{"compound": "Al3CoO6", "space_group": "R-3", "method": "r²SCAN", "bulk modulus [GPa]": 260}
{"compound": "GaMgLaTe4", "space_group": "I222", "method": "r²SCAN+rVV10", "bulk modulus [GPa]": 39}
{"compound": "Co6PdPt", "space_group": "Fm-3m", "method": "r²SCAN", "bulk modulus [GPa]": 205}
{"compound": "AlHfCo2", "space_group": "Fm-3m", "method": "r²SCAN", "bulk modulus [GPa]": 162}
{"compound": "TiO2H", "space_group": "Pnma", "method": "r²SCAN+U", "bulk modulus [GPa]": 108}
{"compound": "TaTi5C5", "space_group": "C2/m", "method": "r²SCAN", "bulk modulus [GPa]": 240}
{"compound": "PdCu3O4", "space_group": "Cmmm", "method": "r²SCAN+U+rVV10", "bulk modulus [GPa]": 174}
{"compound": "Na2MnCr2Se6", "space_group": "C2/m", "method": "r²SCAN", "bulk modulus [GPa]": 41}